Computed values

r2SCAN, from the Fermi surface gives Ba2MgTaO6 (Fm-3m) an average unscreened plasma frequency of 1.81 eV.
r2SCAN+rVV10 gives RbGeTe<sub>2</sub> (I-42m) a heat of formation of -0.56 eV per atom.
DFT-r2SCAN predicts that Be5O4F2 (Amm2) has a magnetization M of 0.00 μB/atom.
DD-r2SCANH with spin-orbit coupling predicts that GaO (gallium monoxide) (P4<sub>2</sub>/m) has a calculated energy band gap of 4.60 eV.
HSEsol gives Tl2Hg4AlBr3Cl6 (P1) an ε(0) of 12.5.
DFT-r2SCAN predicts that LuAuSn (F-43m) has a volumetric mass density of 11.32 g/cm^3, a decomposition energy (negative if stable) of -163 meV/atom and an atomization energy per atom of 4.55 eV per atom.
DFT-r2SCAN gives SrLiAsO<sub>4</sub> (P31c) a bulk modulus of 67 GPa.
DFT-r2SCAN predicts that AlSiCN (P3m1) (temperature: 300) has a κ<sub>L</sub> along the highest-κ direction at room temperature (r2SCAN, BTE) of 333.84 W/m·K, an isotropic average of the lattice thermal conductivity tensor at room temperature without isotopic disorder (phonon Boltzmann equation, r2SCAN meta-GGA) of 308.54 W/m·K, a Γ<sub>4ph</sub>/Γ<sub>total</sub> of heat-carrying phonons at room temperature (r2SCAN, BTE) of 2.0 %, a phonon MFP at 50% of cumulative κ<sub>L</sub> at room temperature from the Boltzmann transport equation with r2SCAN of 449.6 nm, a r2SCAN-BTE κ<sub>l</sub> ∥ a at room temperature of 333.84 W/m·K and a κ<sub>L</sub> along b at room temperature (r2SCAN, phonon BTE) of 333.84 W/m·K.